First-principles data

We ran r2SCAN on Li7 Nb8 O24 (space group P1) and found that its effective electron mass at 6° to the [1−10] direction is 14 m₀ and its electron effective mass me* at 29° from a is 21 m₀. We ran r2SCAN+U on kieserite-type MnSeO4·H2O and found that its effective electron mass at 15° to the ab-plane normal is 0.60 m₀ and its effective electron mass m*e (⊥ to that direction) is 0.53 m₀. We ran r2SCAN on KHTeO3 (space group P-1) and found that its effective electron mass at 26° to the [1−1−1] direction is 1.0 m₀, its effective electron mass at 21° to the [111] direction is 1.1 m₀ and its effective electron mass at 15° to the [1−11] direction is 1.7 m₀. When S2I2O11 (iodyl disulfate) (space group Pna2_1) is calculated with r2SCAN+rVV10, the electron effective mass me* along the c direction is 1.8 m₀, the effective electron mass in the b direction is 1.9 m₀ and the effective electron mass in the a direction is 25 m₀. We ran r2SCAN on Rb2KPu3O12 (space group R-3m) and found that its in-plane (ab) electron effective mass is 1.6 m₀. When O5 Pd1 Pm2 Ra1 (space group P4/mbm) is calculated with r2SCAN, the in-plane (ab) electron effective mass is 4.3 m₀ and the electron effective mass me* along the c direction is 2.4 m₀. We ran r2SCAN on H7 K3 Os1 (space group Fmm2) and found that its effective electron mass in the b direction is 0.51 m₀, its electron effective mass me* along the c direction is 0.96 m₀ and its effective electron mass in the a direction is 1.1 m₀. When Ge3Si13 (space group P1) is calculated with r2SCAN, the electron eff. mass (5° off the (100) normal) is 0.28 m₀, the electron effective mass m* along a direction tilted 21° from the reciprocal axis b* is 0.29 m₀ and the electron effective mass me* at 18° from c is 0.30 m₀.